Computed values

The band of the Si-O stretch of OH bonded to Si (mixed with the motion of the slab's own bonds; bend of OH bonded to Si; the higher in wavenumber of 2 such; one mode per cell) at the reacting site before the step O-MoCl4* + H2O → O-MoCl3(OH)* + HCl (earlier: MoCl5 binds at O-H and loses Cl as HCl) on α-cristobalite SiO2(101) with 4.9 single silanols per nm² (1.6 nm² cell) was studied in r²SCAN+rVV10, where its mean length of the stretching bonds equals 1.622 Å, its Cartesian force constant between the bond's two atoms (along the bond) equals 27.1 eV/Å² and its share of the named motion in the band equals 41 %.

The band of the symmetric Si-H stretch of SiH3 bonded to Si (one mode per cell) at the reacting site after the step SiH4(g) → SiH3* + H* (at two neighbouring top atoms (bare Si and bare Si)) on otherwise H-saturated Si(111) surface (1.2 nm² cell) was studied in GGA-PBEsol (remark: the product may have lower forms), where its mean length of the stretching bonds equals 1.499 Å.